* (0 1 0) Ga₃Al₂P₄Sb surface (space group Cm), d_slab = 5.9 Å: DFT-LDA theoretical direct band gap 0.541 eV
* Rh2Ir5Pt (space group C222): GGA-PBEsol N(E) within ~0.4 eV of EF 1.068 states/eV per atom, GH 208.0 GPa, modulus of elasticity (Hill average) 521.8 GPa, maximum zone-centre vibrational frequency of the computational cell 227.2 1/cm, alloy formation enthalpy from the I4/mmm parent compounds RhPt₃ and RhIr₃ 13.29 meV/atom, Voigt-Reuss-Hill Poisson ratio ν_VRH 0.254